When the fourth transition state in the aqueous cleavage of the B-O bond of B(OH)2-OSi(OH)3 (a cluster model of borosilicate glass) by HF with acetic acid (3 further explicit waters, etchant at 1 mol/L, its parts already together, associative path; at this point: B-O breaks) is calculated with B3LYP-D4/C-PCM, the B-O bond distance (bond to the leaving group) is 1.965 Å and the imaginary frequency magnitude is 208 cm^-1.
We ran ωB97X-D3(BJ) on the product complex of the gas-phase ligand exchange Rh(acac)(cod) + BH3 → RhH(cod) + BH2OC(CH3)(CHC(CH3)(O)) (singlet; acac: acetylacetonate, cod: 1,5-cyclooctadiene) and found that its B-O internuclear distance for the bond formed in going from reactants to products is 1.44 Å and its Mayer bond order of the B–O bond formed in the reaction is 1.96.
When the first intermediate in the aqueous cleavage of the B-O bond of B(OH)F-OSi(OH)3 (a cluster model of borosilicate glass) by water (3 further explicit waters, in pure water, associative path; at this point: adduct) is calculated with B3LYP-D4/C-PCM, the B-O bond distance (bond to the leaving group) is 1.431 Å.
When aqueous [BF(OH)2-OH]⁻ (starting structure, before any attack on the bond at the dash) is calculated with B3LYP-D4/C-PCM, the B-O bond distance (bond to the leaving group) is 1.460 Å.
We ran B3LYP-D4/C-PCM on the second intermediate in the aqueous cleavage of the B-O bond of B(OH)2-OSi(OH)3 (a cluster model of borosilicate glass) by HF with H3O⁺ (3 further explicit waters, etchant at 1 mol/L, its parts already together, associative path; at this point: adduct) and found that its B-O bond distance (bond to the leaving group) is 1.423 Å, its B–F bond distance (new bond) is 1.414 Å and its angle between the newly formed bond and the leaving-group bond is 113 degrees.
When the second intermediate in the aqueous cleavage of the B-O bond of B(OH)2-OSi(OH)3 (a cluster model of borosilicate glass) by water (3 further explicit waters, in pure water, associative path; at this point: adduct) is calculated with B3LYP-D4/C-PCM, the B-O bond distance (bond to the leaving group) is 1.468 Å.
When the second transition state in the aqueous cleavage of the B-O bond of B(OH)2-OSi(OH)3 (a cluster model of borosilicate glass) by F⁻ (3 further explicit waters, etchant at 1 mol/L, associative path; at this point: B-O breaks) is calculated with B3LYP-D4/C-PCM, the B-O bond distance (bond to the leaving group) is 2.274 Å and the imaginary frequency magnitude is 138 cm^-1.
When the third transition state in the aqueous cleavage of the B-O bond of B(OH)2-OSi(OH)3 (a cluster model of borosilicate glass) by HF2⁻ with NH4⁺ (3 further explicit waters, etchant at 1 mol/L, its parts already together, associative path; at this point: B-O breaks) is calculated with B3LYP-D4/C-PCM, the B-O bond distance (bond to the leaving group) is 1.972 Å and the imaginary frequency magnitude is 191 cm^-1.